Calculated properties

Bi_6 cluster on monolayer WS$_{2}$, lowest-energy flat-lying configuration; r2SCAN+rVV10 (remark: the program warned about an electronic state); shortest Bi-Bi distance within the cluster: 2.85 Å; shortest distance to a surface S atom: 3.48 Å; net Bader charge on the cluster: 0.36 e; net Hirshfeld spin moment on the cluster: 0.1 μB; adhesion energy against the free cluster frozen in this shape (positive if bound): 1.42 eV
Bi_6 cluster on monolayer MoSe$_{2}$, lowest in energy among the heaped or upright isomers; r2SCAN+rVV10; shortest Bi-Bi distance within the cluster: 3.02 Å; shortest distance to a surface Se atom: 3.63 Å; net Bader charge on the cluster: 0.23 e; net Hirshfeld spin moment on the cluster: 0.0 μB; adhesion energy against the free cluster frozen in this shape (positive if bound): 1.07 eV
Bi_6 cluster on monolayer MoTe$_{2}$, lowest in energy among the heaped or upright isomers; r2SCAN+rVV10; shortest Bi-Bi distance within the cluster: 3.01 Å; shortest distance to a surface Te atom: 3.79 Å; net Bader charge on the cluster: 0.13 e; net Hirshfeld spin moment on the cluster: 0.0 μB; adhesion energy against the free cluster frozen in this shape (positive if bound): 1.10 eV
a 5-atom Bi cluster on bare rutile TiO2(110), lowest flat-lying form; r2SCAN+rVV10 (remark: depends on the slab's thickness); shortest Bi-Bi distance within the cluster: 2.85 Å; shortest distance to a surface O atom: 2.17 Å; net Bader charge on the cluster: 1.09 e; net Hirshfeld spin moment on the cluster: 0.0 μB; adhesion energy against the free cluster frozen in this shape (positive if bound): 2.40 eV
cluster of 5 Bi atoms on the bare RuO$_{2}$(110) surface, lowest in energy among the heaped or upright isomers; GGA-PBEsol (remark: the slab's magnetism may be an artefact); shortest Bi-Bi distance within the cluster: 2.97 Å; shortest distance to a surface O atom: 2.14 Å; net Bader charge on the cluster: 2.24 e; net Hirshfeld spin moment on the cluster: 0.0 μB; adhesion energy against the free cluster frozen in this shape (positive if bound): 5.66 eV
3-atom Bi cluster on hydroxylated α-Al$_{2}$O$_{3}$(0001), with 15.3 bridging OH per nm², lowest-energy flat-lying configuration; r2SCAN+rVV10 (remark: the flat form isn't level); shortest Bi-Bi distance within the cluster: 2.90 Å; shortest distance to a surface O atom: 2.48 Å; net Bader charge on the cluster: 0.05 e; net Hirshfeld spin moment on the cluster: 0.9 μB; adhesion energy against the free cluster frozen in this shape (positive if bound): 1.00 eV